r2SCAN ΔSCF on r2SCAN+rVV10 geometries predicts that a Hf atom (in Cl3Hf; bonded to 3 Cl, and to O of the surface) of the adsorbed product of the step O-H* + HfCl4 → O-HfCl3* + HCl on α-cristobalite SiO2(101) surface with 2.4 OSi(CH3)3 and 2.4 OH groups per nm² (coverage = 0.61/nm2) (remark: its lab check passed, but had no case like this; one of several forms of this termination; its calibration, in a metal, may not carry over; the product may have lower forms; less sure for a transition metal in a compound) has an EB(Hf 4f7/2) (adsorbate-free surface E_vac = 0, calibrated to one experimental line) of 22.76 eV. r2SCAN-D4//ωB97X-D3(BJ) gives the reaction Si2Br6(g) → 2 SiBr3(g) (parent molecule: hexabromodisilane) (remark: not checked against measurements) a BDE(0 K) of 2.83 eV. r²SCAN gives GaN (wurtzite), La content 16.7% of cation sites (film orientation (0001), +2% biaxial strain, Ga40La8N48 simulation cell, one quasi-random structure) (remark: the same calculation in r2SCAN+rVV10 missed its lab check) an optical dielectric constant normal to the c-axis of 6.34 and a high-frequency dielectric constant parallel to the c axis of 6.28. r²SCAN predicts that slip by 1/2[1-10] on (110) in PtAl2 in Fm-3m (between atomic planes 2.09 Å apart) (remark: not checked against measurements) has an unstable SFE with both in-plane and out-of-plane relaxation of 860 mJ/m² and a position of the unstable stacking fault as a fraction of the slip vector (normal and lateral relaxation) of 0.5. r2SCAN+rVV10 predicts that Ba-substituted polar orthorhombic HfO2 with Ba on 3.12% of cation sites and 1.56% of the O sites vacant to compensate it ((111) film, +2% biaxial strain, Hf31BaO63 SQS cell, homogeneous polarization switching via the tetragonal phase) (remark: not checked against measurements; the tetragonal structure is no minimum here, so the path may pass by others) has a polarization switching barrier of 59.3 meV per formula unit, an E_reversed − E_initial (dopants fixed in place) of 36.6 meV per formula unit, a Ps = ΔP/2 along the c axis of 42.8 μC cm⁻² and an out-of-plane component of the spontaneous polarization (Ps) of 24.3 μC cm⁻². LAK on r2SCAN geometries gives InGaZnO4 (R3m) with Hf on 25% of the In sites (3.1×10²¹ cm⁻³) (crystal with Ga and Zn in separate layers, periodic array of neutral dopants, at the undoped r2SCAN lattice, no spin-orbit coupling) (remark: the same calculation in HSE06 missed its lab check) a theoretical change in Eg on adding as many electrons to the undoped host in jellium of 0.034 eV, an increase in the optical gap ΔEg,opt (undoped host, equal electron density in jellium) of 2.003 eV, a m*_opt (undoped host + jellium, same electron concentration) of 0.644 mₑ and an unscreened plasma energy ħω_p of the undoped host at the same electron density in jellium of 2.56 eV. LDA gives Y-substituted polar orthorhombic Hf0.5Zr0.5O2 with Y on 6.25% of cation sites and 1.56% of the O sites vacant to compensate it (biaxially strained (+1%) (111) film, one Hf15Zr15Y2O63 special quasi-random supercell, monodomain state, direction 1 the long axis and direction 3 the polar axis, with P measured from fluorite) (remark: not checked against measurements) an elastic constant C44 of 82 GPa, an elastic constant C55 of 77 GPa and an elastic constant C66 of 114 GPa. r²SCAN predicts that H_i in a supercell of m-ZrO2(010) between TiN(001) electrode slabs (in m-ZrO2, 9.2 Å from the electrode surface plane at interface 2, areal density 9.2×10¹³ cm⁻²) (remark: one site in one model; the defect moves or rebonds away from this site) has a number of electrons transferred from the defect to the electrode (Bader) of -0.39, an atoms-in-molecules (AIM) net charge on the hydrogen atom of -0.63 e and a nearest-neighbor distance of the H atom, to Zr of 2.13 Å.